zinc-blende ZnSe in F-43m, Te on Se's site, in the growth that favours it most, with chemical potentials relative to the elements of 0 eV for Te and -0.56 eV for Se / r2SCAN with HSE06 band edges (remark: not checked against measurements) / formation energy with Fermi level at valence band top (charge 0) 0.19 eV / formation energy with Fermi level in mid gap 0.19 eV